First-principles data

Formula; Space group; Functional; Remark; Result
P63/mmc Mg(0001) on Im-3m Ta(110); -; r2SCAN+rVV10; -; "work per unit area to separate the interface into two free surfaces 2.73 J/m²; d_min (film–substrate) 2.94 Å; work function difference (Mg minus Ta) -1.05 eV"
rhombohedral LaAlO3(10-14)/cubic GaN(110); -; r2SCAN+rVV10 with HSE06 band edges; -; "barrier height for holes going from LaAlO3 to GaN -1.81 eV; barrier height for electrons going from GaN to LaAlO3 0.427 eV"
Pt3InSn; R-3m; r²SCAN; -; formation energy -0.55 eV/atom
LiPb(01-12) on a Ta2O5(100) substrate; -; r2SCAN+rVV10; this method failed a lab check: work of separation; work per unit area to separate the interface into two free surfaces 0.958 J/m²
TiSe2(0001) on a Na2Te(111) substrate; -; r2SCAN+rVV10; -; "d_min (film–substrate) 2.90 Å; interface dipole 1.14 eV"
BiIn4Sb3O16; No. 2; an estimate of the branch point (r2SCAN); -; EBP − E_VBM 2.68 eV
LaZn5(0001) on a WSi2(110) substrate; -; r2SCAN+rVV10; -; "work per unit area to separate the interface into two free surfaces 3.05 J/m²; d_min (film–substrate) 2.53 Å; work function difference (LaZn5 minus WSi2) 0.510 eV"
Pnma GdAlO3(110) on R-3c LaAlO3(10-11), fit 4; -; r2SCAN+rVV10; -; "work per unit area to separate the interface into two free surfaces 4.25 J/m²; d_min (film–substrate) 1.89 Å; interface dipole 0.593 eV"
Fm-3m Yb(111) on P-6m2 GaSe(0001); -; r2SCAN+rVV10; -; "d_min (film–substrate) 3.01 Å; interface dipole -1.29 eV"
PtRu on amorphous HfO2; -; r²SCAN; "a learned potential made the glass; this method failed a lab check: effective work function on HfO₂"; effective work function 4.77 eV
single-layer arsenene in contact with VS2; -; r2SCAN+rVV10 with HSE06 band edges; this method failed a lab check: a barrier's change between two contacts, against spectra; "n-SBH 1.57 eV; p-SBH 0.535 eV"
cubic LaAlO3(100)/CaGeN2(001); -; r2SCAN+rVV10 with HSE06 band edges; -; "barrier height for holes going from LaAlO3 to CaGeN2 -1.28 eV; barrier height for electrons going from CaGeN2 to LaAlO3 -0.420 eV"
LiPd(10-11) on a BeS(110) substrate; -; r2SCAN+rVV10; -; "d_min (film–substrate) 2.27 Å; interface dipole -0.841 eV"
P6/mmm LaZn5(10-10) on P-4m2 Ga2AsP(001) [zincblende (100)]; -; r2SCAN+rVV10 with HSE06 band edges; this method failed a lab check: a barrier's change between two metals on one substrate; "n-SBH 1.15 eV; p-SBH 0.607 eV"
NiS(11-20) on a Na2Te(110) substrate; -; r2SCAN+rVV10; this method failed a lab check: work of separation; work per unit area to separate the interface into two free surfaces 0.598 J/m²
Pd(111)/NaTaO3(120) (orthorhombic perovskite type); -; r2SCAN+rVV10; -; interfacial spacing d 1.70 Å